{"compound": "LaBiAl2O6", "space_group": "P4/nbm, No. 125", "method": "LAK", "remark": "doubtful: it includes the strain energy of another functional's geometry", "ΔE relative to the I-42m configuration [meV atom⁻¹]": 3.762}